At the r²SCAN level, AlB2-type TaB2 (P6/mmm) shows a smallest boron–boron separation d_min of 1.78 Å and a dNN(Ta–B) of 2.43 Å. According to r2SCAN+rVV10, Al2TeSe2 (I4_1md, No. 109) has a dNN(Al–Se) of 2.41 Å and a dNN(Al–Te) of 2.57 Å.